Calculated properties

Within r²SCANh, Ga19Sn5IrO40 [#8] is found to have a magnetic moment of 0.00 μB per atom.